First-principles data

* orthorhombic Si4Y3 (Cmcm), germanium-for-silicon substitution (next to 2 Si), 1 out of 16: OFR2 average DOS within approximately ±0.4 eV of the Fermi level 0.365 states/eV per atom
* MnGaGe (P4/nmm), Zr substituting for Mn, 25% Zr: HSE12 average DOS within approximately ±0.4 eV of the Fermi level 0.256 states/eV per atom, spin polarisation near the Fermi level 29.69 %, net spin magnetization integrated over the cell 10.97 Bohr magnetons, max. atomic spin moment ms 4.298 Bohr magnetons
* Sn3Ge7Si6 (Cm), neutral Si-on-Ge antisite (site 1 of 7), 48-atom cell, from the pure elements: HSE06 (remark: doubtful: it includes the strain energy of another functional's geometry) formation energy E_f 0.08 eV
* monoclinic Ir2MgSn2 (P2/c), aluminum-for-tin substitution (4-fold site), 1 out of 12: rMS-RPBEl average DOS within approximately ±0.4 eV of the Fermi level 0.380 states/eV per atom